DFT-r2SCAN run on Ga2Mg5Bi in I4/mmm finished: mean density of states in a window of roughly ±0.2 eV centred on EF = 0.372 states/eV per atom